crystal & space group & theory & result \\
\hline
Y$_{4}$AlGe$_{4}$ & C2/m, #12 & DFT-r2SCAN & yttrium 4d occupation number per atom 2.1; mean energy of the filled yttrium 4d states measured from the Fermi level -2.03 eV; aluminum 3p occupation number per atom 2.1; mean energy of the filled aluminum 3p states measured from the Fermi level -3.36 eV; germanium 4s occupation number per atom 1.3; mean energy of the filled germanium 4s states measured from the Fermi level -8.73 eV \\
Mg$_{3}$PdGa$_{3}$ & C2/m, #12 & DFT-r2SCAN & imaginary part of the interband dielectric function at 3 eV 13; imaginary part of the interband dielectric function at 5 eV 4.3 \\
Sc6HfAl & P4/mmm & DFT-r2SCAN & density of states at the Fermi energy including spin-orbit interaction 1.04 per eV per atom; spin-orbit-corrected cohesive energy E$_{coh}$ 4.25 eV/atom \\
LaMg$_{3}$P$_{3}$ & P6$_{3}$/mmc, #194 & DFT-HSE06 & computed electronic band gap 1.44 eV \\
Li$_{3}$SrCuN$_{2}$ & I4$_{1}$md, #109 & DFT-r2SCAN & mean Bader effective charge Q$_{B}$ of Li 0.85 e; mean Bader effective charge Q$_{B}$ of Sr 1.39 e; mean Bader effective charge Q$_{B}$ of Cu 0.13 e; mean Bader effective charge Q$_{B}$ of N -2.03 e \\
YbIn2S4 & Cccm & DFT-r2SCAN & sulfur 3p occupation number per atom 4.7; centroid of the occupied S 3p PDOS (E$_{VBM}$ = 0) -4.30 eV \\
CaCuAg & P2$_{1}$/c, #14 & DFT-r2SCAN & bulk modulus K 60 GPa \\
CaRh2Zn3 & P6/mmm & DFT-r2SCAN & DOS at the Fermi level 0.29 per eV per atom \\